First-principles data

At the DFT-r2SCAN level, interstitial F in bixbyite In2O3 [Ia-3] (charge -1) shows a Bader charge of In (mean over 2 atoms 4.2 Å from the defect's centre) of 1.94 e.
At the r²SCAN on r²SCAN+rVV10 geometries level, a surface In atom (bonded to 4 O, and to C of the adsorbate; 1.3 Å below the adsorbate-free surface's top heavy atom) beside intact adsorbed MgCp2 on am-InGaZnO4 with a surface OH concentration of 6.9 per nm² (adsorption density 0.86 nm⁻²) (remark: one small patch, and a learned potential made the glass; the surface is metastable, as it has a lower form; partly dissociated, with a bond stretched by over 18%; a bond of the surface opens) shows a Bader charge of In (ground state) of 1.80 e and a Bader charge of In (with the core hole, counting its charge) of 2.16 e.
At the DFT-r2SCAN level, a H interstitial defect paired with a vacancy on the In sublattice in InP (charge -2, atom: In with 4 P at 2.52 to 2.60 Å, 4.1 Å from the defect) shows a Bader charge of In (ground state) of 0.79 e and a change in the Bader charge of In (from the perfect crystal) of -0.03 e.
According to DFT-r2SCAN, an extra In atom in amorphous SiO2 of low density (charge +1, mean over cells) (remark: the glass is a bond-switching model) has a Bader charge of In (at the transition state of migration) of 0.92 e, a net spin moment (at the transition state of migration) of 0 μB, a distance from In to its nearest atom (at the transition state of migration) of 2.60 Å and a strain energy of the glass (at the transition state of migration) of 0.29 eV.